According to r2SCAN+U, MnCoLaSrO₆ (space group Cm, #8) has a cell volume per atom of 11.5 Å^3/atom. According to r2SCAN+rVV10, Cs2RbTaPo4 (space group I-42m) has a main component Vzz of the EFG tensor at Po of 9.15 ×10²¹ V/m² and a Po quadrupolar asymmetry parameter ηQ of 0.10. At the r2SCAN meta-GGA level, Sn₄PtIr₃La₂ (space group P4̄m2, #115) shows a product of resistivity and electron mean free path along the least favourable axis of 77.3 ×10⁻¹⁶ Ω m². At the r2SCAN+rVV10 level, SnTl₂ClF₅ (space group I4mm, #107) shows a density of states effective mass for electrons of 0.77 m_e, an effective density of states in the conduction band at 300 K of 1.7e+19 cm⁻³, a splitting between the lowest and second-lowest conduction bands of 1.46 eV, a mh of 1.5 m_e, a hole density-of-states effective mass of 3.6 m_e and an effective density of states in the valence band at 300 K of 1.7e+20 cm⁻³. According to r2SCAN meta-GGA, Ga₂Co₃Nb (space group P4/mmm, #123) has a calculated band gap of 0.00 eV. According to r2SCAN+rVV10, BiKrF₇ (space group P2₁/c, #14) has a 6s orbital population per Bi atom (occupied states) of 0.9, a band center ε_6s − E_VBM of occupied Bi states of -7.60 eV, a 6p orbital population per Bi atom (occupied states) of 0.8, a band center ε_6p − E_VBM of occupied Bi states of -2.91 eV, a 4p orbital population per Kr atom (occupied states) of 4.8 and a band center ε_4p − E_VBM of occupied Kr states of -2.86 eV. At the HSE06 hybrid DFT level, ZrSe₃ (space group Cmcm, #63) shows a calculated minimum direct band gap of 1.26 eV and a calculated band gap including spin-orbit coupling of 0.95 eV. Measurements on ZrSe3 (ZrSe3 type, P21/m) find an optical gap of 1.2 eV (optical absorption). According to r2SCAN meta-GGA, Au₄ZrSc₅ (space group P4/mmm, #123) has a Sc 3d PDOS at EF (states/eV/Sc atom) of 0.77, a Zr 4d PDOS at EF (states/eV/Zr atom) of 1.26 and an Au 5d PDOS at EF (states/eV/Au atom) of 0.084. At the r2SCAN+rVV10 level, BeZnTe₂ (space group Pna2₁, #33) shows a shear modulus μ of 32.5 GPa, an elastic modulus of 81.8 GPa, a Poisson's coefficient ν of 0.26, a mass density of 5.46 g/cm^3, a bulk modulus −V(∂P/∂V) of 56.2 GPa and a universal anisotropy index A^U of 0.22. According to r2SCAN meta-GGA, AlZn₃Hf₂ (space group Pmm2, #25) has an unscreened intraband plasma energy of 3.96 eV, a lowest principal unscreened plasma frequency of 3.45 eV, a lowest plasmon energy of 15.79 eV, a fraction of incident sunlight absorbed by an opaque specimen of 48 %, a visible light transmittance of a 10 nm film of 29 % and a width of the photon-energy range with hyperbolic dispersion of 0.00 eV. According to r2SCAN meta-GGA, Zn₃Pt₄Hf₂ (space group C2/m, #12) has an ε′(633 nm) of 2.4 and an imaginary part of the dielectric function at 633 nm of 26. According to r2SCAN meta-GGA, Sn₆V₆Ho (space group P6/mmm, #191) has a 5p orbital population per Sn atom (occupied states) of 2.9 and an occupied Sn 5p band centre relative to EF of -2.99 eV. According to r2SCAN meta-GGA, SnPt₂CaSi (space group P4/nmm, #129) has a first-neighbor distance r(Pt–Si) of 2.33 angstrom, a first-neighbor distance r(Pt–Sn) of 2.75 angstrom and a first-neighbor distance r(Ca–Pt) of 3.25 angstrom. At the r2SCAN meta-GGA level, Cu₄SrSi (space group Cmmm, #65) shows a C_abs/V of a small sphere in water (400–700 nm) of 28 μm²/μm³ and a C_abs/V of a small sphere in water (700–1350 nm) of 4.2 μm²/μm³. At the r2SCAN meta-GGA level, Ni₁₇Y₂ (space group R3̄m, #166) shows a DOS(EF) of 1.04 per eV per atom. According to r2SCAN+rVV10, Ta₇Te₁₂ (space group C2/m, #12) has a calculated band gap of 0.00 eV. According to r2SCAN meta-GGA, CmAsO₃ (space group P2₁/m, #11) has a maximum local spin magnetic moment μ_spin within a sphere of 6.54 Bohr magnetons. At the r2SCAN+U level, ordered K₀.₂₅Li₀.₇₅CuF₃ (space group C2/m, #12) shows a formation energy of -2.37 eV per atom. At the HSE06 hybrid DFT level, TlSbH₂Cl₈ (space group P1̄, #2) shows a calculated band gap of 3.18 eV. According to r2SCAN meta-GGA, Sn₂AlBa₃O₉ (space group P3̄m1, #164) has a net magnetization of 0.07 μB/atom. At the r2SCAN meta-GGA level, In₃Rh₂Zr₂ (space group C2/m, #12) shows a main component Vzz of the EFG tensor at Zr of 2.95 ×10²¹ V/m², a Zr quadrupolar asymmetry parameter ηQ of 0.90, a magnitude of e²qQ/h at the Zr site of 12.6 MHz, a max. NQR freq. (Zr) of 3.38 MHz, a main component Vzz of the EFG tensor at Rh of 5.11 ×10²¹ V/m² and a Rh quadrupolar asymmetry parameter ηQ of 0.66. At the r2SCAN+rVV10 level, BaP (space group C2/m, #12) shows a formation energy of -1.21 eV per atom. At the r2SCAN meta-GGA level, In₄Ni₃ (space group C2/m, #12) (remark: metallic, and in good metals electrons carry most of the heat) shows a ratio of bulk to shear moduli (K/G) of 2.65, a P-wave velocity VP of 3.99 km s⁻¹, a transverse speed of sound of 2.00 km s⁻¹, an average acoustic velocity of 2.24 km s⁻¹, a Debye temperature (ΘD) of 255 K and a minimum lattice contribution to the thermal conductivity of 0.65 W/(m K). According to r2SCAN+U shifted to the HSE06 gap, CrMn₂SrF₈ (space group Cmmm, #65) has a lowest photon energy with direct absorption coefficient α_dir ≥ 1 μm⁻¹ of 4.93 eV, a calculated absorption onset relative to the band gap of 1.75 eV, a lowest photon energy with direct absorption coefficient α_dir ≥ 10 μm⁻¹ of 7.67 eV, an α_direct at λ = 589 nm of 0.00 per μm and an ideal solar cell efficiency for a 0.5 μm thick absorber with direct absorption only of 0.1 %. According to r2SCAN meta-GGA, AlZn₂MgBa (space group I4mm, #107) has an ε″ (interband, 0.5 eV) of 51, an ε″ (interband, 0.75 eV) of 40, an ε″ (interband, 1 eV) of 35, an ε″ (interband, 1.25 eV) of 33, an ε″ (interband, 1.5 eV) of 22 and an ε″ (interband, 2 eV) of 16. At the r2SCAN meta-GGA level, BaNi2Zn3 (space group Cmcm) shows a Ba 5d PDOS at EF (states/eV/Ba atom) of 0.93, a Ni 3d PDOS at EF (states/eV/Ni atom) of 0.45 and a Zn 3d PDOS at EF (states/eV/Zn atom) of 0.013. At the r2SCAN meta-GGA level, Mn₄YLaGe₄ (space group P4/mmm, #123) shows a main component Vzz of the EFG tensor at La of 0.42 ×10²¹ V/m², a La quadrupolar asymmetry parameter ηQ of 0.00, a magnitude of e²qQ/h at the La site of 2.07 MHz, a max. NQR freq. (La) of 0.444 MHz, a main component Vzz of the EFG tensor at Y of -2.20 ×10²¹ V/m² and an Y quadrupolar asymmetry parameter ηQ of 0.00. According to r2SCAN+rVV10 shifted to the HSE06 gap, RhSbSe₄ (space group C2/m, #12) has a calculated absorption onset relative to the band gap of 0.39 eV, a lowest photon energy with direct absorption coefficient α_dir ≥ 10 μm⁻¹ of 1.51 eV, an α_direct at λ = 589 nm of 21 per μm and an ideal solar cell efficiency for a 0.5 μm thick absorber with direct absorption only of 15.2 %. According to r2SCAN meta-GGA, Li₂SiF₆ (space group P321, #150) has a conduction-band effective mass of 0.67 m_e. According to r2SCAN meta-GGA, AlAu₈Ti₂ (space group Immm, #71) has an unscreened intraband plasma energy of 3.56 eV, a lowest principal unscreened plasma frequency of 2.23 eV, a lowest plasmon energy of 11.19 eV, a fraction of incident sunlight absorbed by an opaque specimen of 42 %, a visible light transmittance of a 10 nm film of 23 % and a width of the photon-energy range with hyperbolic dispersion of 0.00 eV. At the r2SCAN meta-GGA level, Ni₄YP₂ (space group R3̄m, #166) shows a L* of 74, an a* coordinate in CIELAB color space of 1, a CIE b* of 8 and a CIELAB chroma of 8. At the r2SCAN+rVV10 level, RbGdSiSe4 (space group P21) shows a density of states effective mass for electrons of 43 m_e, an effective density of states in the conduction band at 300 K of 7.1e+21 cm⁻³, an energy offset of the next same-spin conduction band of 0.00 eV, a mh of 0.92 m_e, a hole density-of-states effective mass of 2.2 m_e and an effective density of states in the valence band at 300 K of 8.4e+19 cm⁻³.